DFT results

Cd₂SeTe in No. 5
functional: HSE06@PBE
calculated band gap: 1.19 eV

YbMg2SbBi in P3m1
functional: SevenNet-l3i5 (machine-learned potential)
volume per atom: 29.6 Å³/atom